DFT results

compound, system, method, remark, "core-level Ta 4f7/2 binding energy (from the Fermi level, calibrated to one measured line) [eV]", core-level Ta 4f7/2 binding-energy shift (relative to the substrate's own line) [eV]
bare Ta(110) surface, "surface Ta atom (bonded to H and 10 Ta; level with the adsorbate-free surface's top heavy atom; one of 2 alike) beside reacted iPrOH (split into C3H7O (on Ta) and H (on Ta)), surface coverage 0.81 nm⁻²", PBEsol ΔSCF on r2SCAN+rVV10 geometries, other products may be lower, 21.99, 0.42